(101)-oriented alpha-cristobalite SiO$_{2}$ with 4.9 Q3 Si-OH surface sites per nm², band of the rock of CH3 bonded to Si (mixed with the antisymmetric Si-C stretch of CH3 bonded to Si; the 3rd highest in wavenumber of 3 such; 2 modes per cell) at the reacting site before the step O-SiMe3* + SiCl4 → O-SiCl3* + SiMe3Cl (earlier: SiMe3(NMe2) binds at O-H and loses NMe2 as HNMe2), computational cell 1.6 nm² in area by r²SCAN+rVV10 (remark: less sure, as it couples to atoms that were held) -> share of the named motion in the band 64 %